Simulation summary

[DFT-r2SCAN] CoPdZn6 [P4/mmm]: lattice parameter along the a axis = 3.736 Å, unit-cell edge length c = 7.532 Å
[DFT-r2SCAN] SrCuInS3 [Cmcm], As substituting for S (6-fold site), 1 in 18: lattice parameter along the a axis = 3.890 Å, lattice parameter b = 12.87 Å, unit-cell edge length c = 10.11 Å, average of the 2 shortest interatomic distances from the doping site = 2.415 Å, volume change per atom = 1.123 %
[DFT-PBEsol] Nb2Mo3Se10, two-dimensional crystal: lattice parameter along the a axis = 3.330 Å, lattice parameter b = 14.51 Å, thickness excluding van der Waals radii = 3.393 Å
[DFT-r2SCAN] SrPdAuAsBi [P4/nmm]: lattice parameter along the a axis = 4.762 Å, unit-cell edge length c = 10.61 Å, crystallographic density D_x = 9.314 g/cm^3, average distance from each atom to its closest neighbor = 2.846 Å, average distance between Bi and its 5 nearest neighbours = 2.765 Å
[DFT-PBEsol] SnZn2Sb2 [I4cm]: lattice parameter along the a axis = 8.304 Å, unit-cell edge length c = 7.134 Å, crystallographic density D_x = 6.657 g/cm^3, average distance from each atom to its closest neighbor = 2.729 Å, shortest interatomic distance d_min = 2.609 Å
[r2SCAN+D3(BJ)] In3GaSe4 [P3m1], Pb replacing Ga, 1 in 4: lattice parameter along the a axis = 4.001 Å, unit-cell edge length c = 16.71 Å, average of the 4 shortest interatomic distances from the doping site = 2.844 Å, volume change per atom = 2.464 %
[DFT-r2SCAN] HgZn7S7Te [Pm]: lattice parameter along the a axis = 6.806 Å, lattice parameter b = 3.911 Å, unit-cell edge length c = 12.85 Å
[DFT-r2SCAN] triclinic CuWO4, Te replacing Cu, 1 in 4 (remark: not the ground state): lattice parameter along the a axis = 4.798 Å, lattice parameter b = 5.005 Å, unit-cell edge length c = 5.796 Å, average of the 4 shortest interatomic distances from the doping site = 2.046 Å, volume change per atom = 4.151 %
[DFT-r2SCAN] LaPtPdGa2 [Cmme], Ag substituting for Pt, 1 in 6: lattice parameter along the a axis = 6.149 Å, lattice parameter b = 6.383 Å, unit-cell edge length c = 10.05 Å, average of the 5 shortest interatomic distances from the doping site = 2.640 Å, volume change per atom = 0.747 %
[DFT-r2SCAN] Fe3B4 [Immm], S replacing B (9-fold site), 1 in 20: lattice parameter along the a axis = 2.967 Å, lattice parameter b = 2.975 Å, unit-cell edge length c = 12.75 Å, average of the 2 shortest interatomic distances from the doping site = 1.956 Å, volume change per atom = 3.811 %
[DFT-r2SCAN] TiIrGe [P-62c], Nb replacing Ti, 1 in 12: lattice parameter along the a axis = 6.851 Å, unit-cell edge length c = 6.867 Å, average of the 15 shortest interatomic distances from the doping site = 2.999 Å, volume change per atom = 0.396 %
[DFT-PBEsol] Zr3AgZn2 [P4/mmm], V substituting for Zr (13-fold site), 1 in 12: lattice parameter along the a axis = 3.028 Å, unit-cell edge length c = 11.71 Å, average of the 13 shortest interatomic distances from the doping site = 2.962 Å, volume change per atom = -2.203 %